compound & space group & case & method & remark & result \\
\hline
LaBi$_{3}$Fe$_{4}$O$_{12}$ & Pm & - & SOGGA & doubtful: the moment doesn't fit the electron count, so bands are partly filled on this k-mesh & largest spin moment on one atom 3.408 μB \\
Pt5B2 & C2/c & (001) surface, 11.4 Å film & PBEsol & - & work function 5.6 eV \\
PbCd$_{2}$Se$_{3}$ (0 1 0) & C2/c & 6.2 Å thick layer & LDA & doubtful: it includes the strain energy of another functional's geometry & surface energy 0.7 J/m² \\
Zn3Al & P4/mmm & (110) surface, 5.9 Å film & r2SCAN & - & work function 4.5 eV \\
ordered Sn$_{0.25}$Ge$_{0.75}$ & R$\bar{3}$m & neutral Ge antisite on the Sn site (Ge$_{Sn}$), Ge-rich limit, 32-atom supercell & AM05 & doubtful: it includes the strain energy of another functional's geometry & formation energy 0.0 eV \\
BaAu$_{2}$SiSe$_{4}$ (0 0 1) & I222 & 8.2 Å thick layer & PBEsol & - & surface energy 0.3 J/m² \\
K$_{2}$VBr$_{6}$ & - & (111)-cut slab, about 12 Å thick, orientation given in the ordered crystal's axes, with rubidium in place of the outermost potassium & PBEsol & - & density of states within about 0.2 eV of the Fermi level 0.714 states/eV per atom; spin polarisation near the Fermi level 100 %; largest spin moment on one atom 1.055 μB \\
InAl$_{5}$N$_{5}$As & P3m1 & neutral vacancy on the Al sublattice (V$_{Al}$) (site 4 of 5), 36-atom cell, chemical potentials of the pure elements & r2SCAN & - & formation energy 3.9 eV \\